We ran r2SCAN meta-GGA on Pt1 Sc1 Zn3 in Pm-3m, no. 221 and found that its reflectance (450 nm) is 42 %, its reflectance (550 nm) is 50 %, its reflectance (633 nm) is 56 % and its reflectance (650 nm) is 57 %.

We ran r2SCAN meta-GGA on Ba2ZrIrO6 in Fm-3m and found that its reflectance (450 nm) is 19 %, its reflectance (550 nm) is 16 %, its reflectance (633 nm) is 14 % and its reflectance (650 nm) is 14 %.